DFT results

We ran DFT-r2SCAN on Ti migration along the Σ5 (210)[001] symmetric tilt grain boundary in fcc Al (remark: this method missed its lab check; may depend on the cell's width) and found that its vacancy-mediated migration barrier of substitutional Ti on Al sites along [001], as an Ti–vacancy pair is 1.21 eV, its vacancy-mediated migration barrier of substitutional Ti on Al sites along [1-20], as an Ti–vacancy pair is 1.39 eV, its migration energy of the Ti interstitial or interstitialcy along [001] is 1.25 eV and its migration energy of the Ti interstitial or interstitialcy along [1-20] is 1.63 eV.